First-principles data

## CsRb2InBr4 in P2/m, +2.4% uniaxial strain along [010]
DD-r²SCANH results
calculated electronic band gap: 5.36 eV

## ScCdAlO4 in R3m
HSE12s results
calculated electronic band gap: 3.92 eV

## HfSnO<sub>4</sub> in Cmmm, #65
DD-r²SCANH results
calculated electronic band gap: 5.04 eV

## VTa4NbC6 in P-3m1
PBEsol results
calculated electronic band gap: 0.00 eV